First-principles data

Calculations on CuAl2-type Ta2Ni in I4/mcm with MS2 yield a D(E) averaged from about 0.2 eV below to about 0.2 eV above E$_F$ of 0.961 states/eV per atom.
With rev-vdW-DF2, we obtain for Ge$_2$SbGaTe$_5$ in P3m1 (-1.2% biaxial strain parallel to (0001)) (remark: doubtful: the k-mesh, or the interpolation on it, may be too coarse) a D(E) averaged from about 0.2 eV below to about 0.2 eV above E$_F$ of 0.327 states/eV per atom.
Calculations on NaCl-type mercury(II) sulfide (6 GPa) with PBEsol+D3(BJ)+SOC yield a D(E) averaged from about 0.2 eV below to about 0.2 eV above E$_F$ of 0.412 states/eV per atom and a mean carrier speed at the Fermi energy of 6.590 10⁵ m/s.
With PBEsol, we obtain for BiTl in R-3m a D(E) averaged from about 0.2 eV below to about 0.2 eV above E$_F$ of 0.597 states/eV per atom.
With rev-vdW-DF2, we obtain for ZnPtCd$_2$ in P4/mmm a D(E) averaged from about 0.2 eV below to about 0.2 eV above E$_F$ of 0.342 states/eV per atom and a mean carrier speed at the Fermi energy of 9.706 10⁵ m/s.
With PBEsol, we obtain for Al$_2$PtTa in Pmc2$_1$ (uniaxial strain ε = +1% along [001]) a D(E) averaged from about 0.2 eV below to about 0.2 eV above E$_F$ of 0.500 states/eV per atom, an E(ε) − E(0) of 0.644 meV per atom and a uniaxial stress (+ tensile, − compressive) of 1.348 GPa.
Calculations on SbVTe$_4$ in P-6m2 with r²SCAN yield a D(E) averaged from about 0.2 eV below to about 0.2 eV above E$_F$ of 0.384 states/eV per atom, a spin polarization near the Fermi level of 22.24 % and a largest atomic spin magnetic moment of 1.272 μ_B.
With PBEsol, we obtain for MnCoPt3Pd3 in P-4m2 (-3.6% uniaxial strain along [001], other dimensions held) a D(E) averaged from about 0.2 eV below to about 0.2 eV above E$_F$ of 1.314 states/eV per atom, a spin polarization near the Fermi level of -34.62 % and a largest atomic spin magnetic moment of 3.886 μ_B.
With PBE, we obtain for YbScSi2 in Amm2 (+0.75% biaxial strain in the (100) plane) (remark: doubtful) a D(E) averaged from about 0.2 eV below to about 0.2 eV above E$_F$ of 0.586 states/eV per atom, a mean carrier speed at the Fermi energy of 3.446 10⁵ m/s and an E(ε) − E(0) of 1.052 meV per atom.
With r²SCAN, we obtain for RuHfSr$_2$O$_6$ in P4/mmm a D(E) averaged from about 0.2 eV below to about 0.2 eV above E$_F$ of 0.179 states/eV per atom, a spin polarization near the Fermi level of -99.65 % and a largest atomic spin magnetic moment of 1.467 μ_B.
With LDA, we obtain for AlZr in P4/mmm ([001] axis strained by +1.6%, remaining dimensions unchanged) a D(E) averaged from about 0.2 eV below to about 0.2 eV above E$_F$ of 0.757 states/eV per atom, a mean carrier speed at the Fermi energy of 4.910 10⁵ m/s, an E(ε) − E(0) of 2.383 meV per atom and a uniaxial stress (+ tensile, − compressive) of 2.547 GPa.
With AM05, we obtain for PtLiSi in F-43m (+3% biaxial strain in the (001) plane, other dimensions held) a D(E) averaged from about 0.2 eV below to about 0.2 eV above E$_F$ of 0.459 states/eV per atom, a mean carrier speed at the Fermi energy of 8.007 10⁵ m/s, an E(ε) − E(0) of 19.02 meV per atom and an average in-plane stress (σ$_{xx}$ + σ$_{yy}$)/2 (tensile > 0) of 6.231 GPa.